amorphous-phase Al<sub>3</sub>O<sub>3</sub>N, reaction Al-N + NH3 → Al-NH2 + H-N of one molecule with one Al-N bond, scissile bond 2.04 Å, one site picked for a low-lying TS, Al reaction center bound to 1 O and 3 N, departing N bound to 4 Al at 107°, 110° and 112° from the scissile bond by rev-vdW-DF2 on r²SCAN+rVV10 geometries (remark: barely checked against measurements; a learned potential made the glass; other bonds change too; probably about 0.2 eV too low, to judge by coupled cluster on molecules; the search is unsure in glasses with a metal; includes the molecule's move from another atom, where it may react more easily; next to no barrier is left with zero-point energy) → barrier height from the molecule's lowest-energy configuration adjacent to the bond 0.06 eV
CoAl (space group Pm-3m), under a constant hydrostatic pressure of 4 GPa, in tension along [111], other stresses relaxed, stress and strain counted from the hydrostatic state by r2SCAN (remark: run without spin, though a magnetic state lies lower at the highest stress) → [1-10] lateral strain at a longitudinal tensile strain of 15% -2.7 %, [1-10] lateral strain at a longitudinal tensile strain of 17.5% -3.2 %, [1-10] lateral strain at a longitudinal tensile strain of 20% -3.7 %, [1-10] lateral strain at a longitudinal tensile strain of 22.5% -4.1 %, [1-10] lateral strain at a longitudinal tensile strain of 25% -4.6 %, [1-10] lateral strain at a longitudinal tensile strain of 27.5% -5.0 %
monoclinic ZrO<sub>2</sub>, nickel on the zirconium site (NiZr), charge -2, spin 1, about C1 symmetry, nucleus: Ni with 5 O at 1.98 to 2.27 Å, part of the defect and with the most spin by HSE06 (remark: transition-metal guests' couplings missed their lab check; much of the isotropic part may be the PAW potential's error; the orbital term is left out, and may be large) → ⁶¹Ni principal hyperfine coupling constant of smallest magnitude 65.5 MHz, ⁶¹Ni A-tensor principal value (middle by magnitude) 70.4 MHz, largest-magnitude principal value of the ⁶¹Ni hyperfine tensor 80.7 MHz, core spin-polarization part of the ⁶¹Ni Fermi contact interaction 88.3 MHz
(Na, Nb) co-substituted perovskite SrTiO<sub>3</sub> (1 Na on Sr sites and 1 Nb on Ti sites per 8 formula units), one quasi-random cell, stress-free, space group Cm, pseudocubic axes a ≤ b ≤ c, single domain at 0 K and fixed strain by LDA (remark: the same calculation in r2SCAN+rVV10 missed its lab check; a very soft mode makes the permittivity uncertain along one axis; the cell is polar, so this may be a frozen ferroelectric's response; omits the quantum motion that keeps real SrTiO3 non-polar) → orientationally averaged static dielectric constant 179, static κ along the a axis 166, b-axis static k value 186, static permittivity ε<sub>c</sub> 186
HF-induced splitting of GeH<sub>3</sub>-SiH<sub>3</sub> (SiGe model cluster) at its Ge–Si bond with H<sub>3</sub>O⁺ as co-reactant under aqueous conditions, 3 additional explicit water molecules, 1 M preassociated etchant, direct pathway without adduct formation by LC-ωPBE-D3(BJ)/SMD//B3LYP-D4 (remark: this method missed its lab check) → G<sub>rel</sub> of the reactant complex (RC) at 25 °C, with the infinitely separated reactants set to zero 29.6 kJ/mol, Gibbs free energy of the transition state (Ge–F formation, Ge–Si cleavage, 3 H transfers) relative to the separated reactants at 25 °C 199.2 kJ/mol, product-complex free energy at 25 °C, referenced to the free reactants 12.7 kJ/mol
single Rh atom adsorbed on bare Ge(100) in the p(2×2) asymmetric-dimer reconstruction, not restricted to non-reactive adsorption by r²SCAN+rVV10 (remark: this method missed its lab check; an atom lies within the surface; it reacts with the surface, and a lower structure may well be missing) → adatom binding energy E<sub>b</sub>, free-atom reference (positive = bound) 6.04 eV
otherwise H-passivated Ge(001)-2×1 surface, reaction SiHCl3(g) → SiHCl2* + Cl* (dissociative adsorption; SiHCl2 goes to the Ge atom and Cl to the B atom) at the two atoms of one dimer (bare Ge and bare B), 2.56 nm² supercell by r²SCAN+rVV10 → ZPE correction to the activation barrier, relative to the adsorbed state -0.02 eV, zero-point energy correction to the transition-state energy relative to the separated reactants -0.01 eV, zero-point correction to E<sub>ads</sub> before reaction 0.01 eV
oxygen interstitial defect in a-In-Zn-O, In/Zn = 1/1, at a site where it rests at charge 0 as a peroxide ion, with O bonded to Zn at 1.99 Å, Zn at 2.16 Å, In at 2.21 Å, and O bonded to Zn at 2.12 Å, Zn at 2.19 Å, In at 2.30 Å by DD-PBE0 (remark: a learned potential made the glass; not checked against measurements, and a related check on crystals missed; a single hole may be bound too weakly; one site in one model; includes a lasting rearrangement of the glass) → effective correlation energy U_eff -0.69 eV
o-HfO<sub>2</sub> (space group Pca2<sub>1</sub>), oxygen-oxygen pair (O<sub>i</sub>–O<sub>i</sub>), charge -1, spin 1/2, about C1 symmetry, nucleus: O with 1 O at 2.01 Å and 3 Hf at 2.05 to 2.29 Å, part of the defect, 2.01 Å from the atom with the most spin by r²SCAN on HSE06 geometries (remark: this charge is never the stable one; the electron may be partly the host's own; in a test radical the isotropic part was over 25% off the all-electron value) → isotropic hyperfine parameter a for ¹⁷O -99.7 MHz, anisotropic part b of the ¹⁷O hyperfine interaction (A∥ = a<sub>iso</sub> + 2b) -60.6 MHz
bare, unpassivated (100) TiN, N atom (in C4H10N; bonded to H and C, and to Ti of the surface) of the adsorbed product of the step SiH2(NHtBu)2 → SiH2(NHtBu)* + NHtBu*, adsorbate coverage of 0.86 per nm² by r²SCAN ΔSCF on r²SCAN+rVV10 geometries (remark: its lab check passed, but had no case like this; the program warned about the relaxation's electronic state; the product may have lower forms) → initial-state contribution to the N 1s core-level shift relative to the substrate peak -0.59 eV
the reaction SiH3Cl* → SiH3* + Cl* on Si-terminated tetragonal WSi2(112) precovered with 16.9 F per nm², 1.24 nm² cell by harmonic transition-state theory on RPBE//rev-vdW-DF2 (remark: the surface itself rearranges; the layer rearranges into a higher form than its reference, and a lower one may exist; the layer has a lower arrangement that the search missed; may include a further rebuilding of the surface) → log10 of the site-normalized backward rate constant in s⁻¹ at unit coverages, 300 °C -17.4
dissociation of adsorbed Ni(PF<sub>3</sub>) into adsorbed Ni and adsorbed PF<sub>3</sub> on the Al-terminated Ni<sub>2</sub>Al<sub>3</sub>(10-11) surface by RPBE//rev-vdW-DF2 (remark: this method puts whole depositions too far uphill; an adsorbate has partly split) → reaction energy with each species adsorbed separately 0.01 eV
Ti<sub>3</sub>SiC<sub>2</sub> (space group P6<sub>3</sub>/mmc), vacancy-assisted zirconium migration, substitutional on the Si site, paired with V_Si by r2SCAN → Bader charge on Zr in the most stable configuration 0.39 e, magnetic moment of Zr in the lowest-energy state 0 μB, relaxation volume Ω<sub>rel</sub> of the lowest-energy state 7.0 Å3, shortest Zr-Ti distance in the lowest-energy state 2.73 Å, shortest Zr-Si distance in the lowest-energy state 2.94 Å
MgZnO<sub>2</sub> (Pmc2₁) with Ce replacing 3.12% of the Mg atoms, a dopant density of 6.6×10²⁰ cm⁻³, ordered alloy, neutral dopants in a periodic supercell, undoped r2SCAN lattice parameters, without SOC by LAK on r²SCAN geometries (remark: the same calculation in HSE06 missed its lab check) → Burstein–Moss shift of the undoped host at the same electron concentration in the rigid-band approximation 0.746 eV, optical effective mass for the same electron doping modeled by a rigid Fermi-level shift in the undoped host 0.441 m₀, unscreened plasma energy E<sub>p</sub> for an equal density of conduction electrons in the frozen band structure of the undoped crystal 1.44 eV
InGaZnO4 (space group P2/m), vacancy of O, Ga and Zn ordered in rows, charge +1, spin 1/2, on the O site with 3 In and 1 Zn at a mean 2.12 Å, about Cs symmetry, nucleus: O with 1 Zn at 2.03 Å and 3 In at 2.13 to 2.19 Å, 3.94 Å from the atom with the most spin by HSE06 (remark: this charge is never the stable one) → principal component of A(¹⁷O) with the smallest absolute value -59.9 MHz, intermediate-magnitude principal value of the ¹⁷O hyperfine tensor -61.2 MHz, largest-magnitude principal value of the ¹⁷O hyperfine tensor -90.8 MHz, core-polarization contribution to the ¹⁷O isotropic hyperfine coupling constant 6.80 MHz
amorphous In-Zn oxide (In:Zn = 2:1), O atom (neighbours Zn at 2.16 Å (which has 4 O), In at 2.26 Å (6 O), In at 2.32 Å (6 O), In at 2.32 Å (6 O)), defect-free, quenched sample 6, 1 eV broadening, energy scale calibrated to ZnO's measured peak by r²SCAN with a full core hole (remark: such values missed their lab check; a learned potential made the glass) → E<sub>onset</sub> (O K-edge, σ = 0.25 Mb) 531.10 eV, normalized first moment of the O K-edge XAS spectrum over 528–548 eV 537.78 eV, O K-edge XAS peak position (1st of 3 peaks) 532.7 eV, photon energy of O K-edge absorption peak 2 of 3 537.2 eV, O K-edge absorption peak energy (3rd of 3 peaks) 545.3 eV
4H-SiC, carbon-scandium pair (CSi–ScSi), 4H polytype, charge -1, on the Si site with 4 C at 1.88 to 1.89 Å, atom: C with 4 C at 1.60 to 1.71 Å, part of the defect by r2SCAN → ground-state Bader charge of C 0.09 e
AlAs (space group F-43m), As primary knock-on atom (PKA), PKA coordinated by 4 Al, 144-atom supercell, 0 K, recoil direction [1 0.08 0.09], 55° from the direction to a bonded neighbor, impact parameter 1.5 Å with the Al atom 4.5 Å ahead, single trajectory, PKA energy 14.3 eV by r²SCAN molecular dynamics → E<sub>kin</sub> of the PKA at 6.74 fs 13.44 eV, E<sub>kin</sub> of the PKA at 8.65 fs 12.95 eV, E<sub>kin</sub> of the PKA at 12.59 fs 11.78 eV, E<sub>kin</sub> of the PKA at 18.9 fs 9.92 eV, E<sub>kin</sub> of the PKA at 28.21 fs 7.80 eV, E<sub>kin</sub> of the PKA at 41.62 fs 5.65 eV
BN (space group F-43m), interstitial Fe, charge -1, 1 unpaired electron, no free-carrier scattering, 1e20 defects/cm³ by HSE06 (partly with r²SCAN force constants) + T-matrix and Boltzmann transport (remark: the same calculation in r2SCAN missed its lab check on dopants that give free carriers; the defect's scattering is probably a little low; leaves out scattering by the defect's spin or reorientation; from a small supercell, whose images affect the defect strongly) → mean phonon-defect scattering rate τ⁻¹ at a frequency of 3 THz 3.0 ns⁻¹, mean phonon-defect scattering rate τ⁻¹ at a frequency of 4 THz 340 ns⁻¹, mean phonon-defect scattering rate τ⁻¹ at a frequency of 6 THz 40 ns⁻¹, mean phonon-defect scattering rate τ⁻¹ at a frequency of 8 THz 280 ns⁻¹, mean phonon-defect scattering rate τ⁻¹ at a frequency of 12 THz 250 ns⁻¹, mean phonon-defect scattering rate τ⁻¹ at a frequency of 16 THz 220 ns⁻¹
Ga<sub>2</sub>O<sub>3</sub> with an amorphous structure, O atom (bonded to 3 Ga; 2.84 Å from the defect) at interstitial H (charge -1; as H on metal; nearest metals Ga at 1.6 Å, Ga at 1.8 Å, Ga at 3.3 Å, Ga at 3.3 Å and Ga at 3.4 Å) by HSE06 on r²SCAN geometries (remark: such values missed their lab check; a learned potential made the glass; usually not the lowest form at this charge) → electric quadrupole coupling constant C_Q of the O-17 nucleus 5.45 MHz
GaAs(110), with one OH on each top Ga and one H on each top As, C atom (in C2H6In; bonded to 3 H and In; one of 2 alike) of the adsorbed product of the step O-H* + InMe3 → O-InMe2* + CH4, coverage 0.74 per nm² by r²SCAN on r²SCAN+rVV10 geometries (remark: the surface is metastable, as it has a lower form; the product may have lower forms) → ground-state Bader charge of C -0.41 e, Bader atomic charge q(C) in the core-hole final state, hole charge counted -1.19 e, Bader electrons gained by the adsorbate upon core-hole creation (overestimates the charge transfer) 0.15
hydroxylated wurtzite ZnO(0001), with 5.6 bridging OH per nm², Al atom (in C2H6Al; bonded to 2 C, and to 2 O of the surface) of reacted AlMe3 (split into C2H6Al (on O) and CH3 (on Zn)), coverage 0.92 per nm² by r²SCAN+rVV10 (remark: the slab has an unscreened polarization field; other products may be lower) → shortest Al–C bond 1.96 Å, largest bond length d(Al–C) 2.02 Å, distance from Al to the nearest surface O atom 1.79 Å, longest Al–O(surf) bond length 1.82 Å, vertical position with respect to the top non-H surface atom prior to adsorption 1.5 Å
solid Sr(C5Me5)2(thf)2, molecular solid crystallizing in C2/c, primitive cell containing 4 formula units by PBE0-D4//rev-vdW-DF2 (remark: the same calculation in rev-vdW-DF2 missed its lab check on differences between like compounds) → molar sublimation enthalpy Δ_subH_m(298 K) 145.4 kJ/mol
α-Al2O3 (space group R-3c), N on O's site next to Y on Al's site, charge +1, C1 symmetry, atom: the defect's N, with 1 O, 3 Al and 1 Y as neighbours by HSE06 at r²SCAN's lattice → largest wavenumber from the one-atom partial Hessian (rest of the lattice frozen) 740 1/cm